DFT results

## Sn2Rh4Ni2B in I4/mmm, no. 139
r2SCAN results
(ρλ)_max (worst transport axis): 23.7 ×10⁻¹⁶ Ω m²
charge-current spin polarization Pj: -14 %

## Zr2MnNa2Te6 in C2/m, no. 12
r2SCAN+rVV10 results
nearest-neighbour Mn–Te distance: 2.91 Å
nearest-neighbour Zr–Te distance: 2.91 Å
nearest-neighbour Na–Te distance: 3.16 Å

## VOF in Ama2, no. 40
r2SCAN+U results
me*[001]: 3.3 m0
effective electron mass in the b direction: 4.0 m0
effective electron mass in the a direction: 7.5 m0

## ZnPt4Ba2Ge3 in P-4m2, no. 115
r2SCAN results
lightness in the CIE L*a*b* color space: 78
a* (CIELAB colour): -5
CIE b*: 10
chroma C*: 11

## SrAlGe3 in I4mm
r2SCAN results
average Bader charge of Sr: 1.42 e
average Bader charge of Al: 1.44 e
average Bader charge of Ge: -0.95 e

## KNiAsO4·H2O in Pmn2_1, no. 31
HSE06 results
calculated bandgap energy: 5.1 eV

## C8H7ClN2 in C2/c, no. 15
r2SCAN+rVV10 results
effective electron mass in the b direction: 3.1 m0
electron m* at 18° relative to the a axis: 7.3 m0
effective electron mass at 18° to the ab-plane normal: 14 m0

## Zn2MgO3 in P-3m1, no. 164
r2SCAN results
splitting of the top two valence bands: 0.00 eV

## C7H5O2I in P21
r2SCAN+rVV10 results
elastic constant C11: 14.6 GPa
elastic constant C12: 10.4 GPa
elastic constant C13: 8.3 GPa
elastic constant C22: 22.4 GPa
elastic constant C23: 16.4 GPa
elastic constant C33: 31.6 GPa

## C6H4Br2O in P2_1/c, no. 14
r2SCAN+rVV10 results
occupation n_4p per Br atom: 5.0
centroid of the occupied Br 4p PDOS (E_VBM = 0): -2.20 eV

## InPdNiTi in F-43m, no. 216
r2SCAN results
ε2 at 3 eV excluding the intraband (Drude) term: 20
ε2 at 5 eV excluding the intraband (Drude) term: 11

## Co5NiIr6 in Immm
r2SCAN results
largest sphere-integrated spin magnetic moment: 2.12 μB